Simulation summary

r2SCAN on HSE06 geometries gives Ru on Ga's site in zinc-blende GaP (space group F-43m) (charge -1, spin 1, about C3v symmetry, nucleus: P with 4 Ga at 2.35 to 2.37 Å, 5.95 Å from the atom with the most spin, mean of 6 alike) (remark: the ground state is unsure; the isotropic part lacks core polarization) an isotropic ³¹P hyperfine coupling constant of 42.2 MHz and an anisotropic part of the ³¹P hyperfine tensor, (A∥ − a$_{iso}$)/2 of 3.77 MHz.